Q: What does PBE+SOC give for Li3TaSe2Te2 (space group Cmm2)?
A: The computed lowest direct band-gap energy E_dir is 2.223 eV.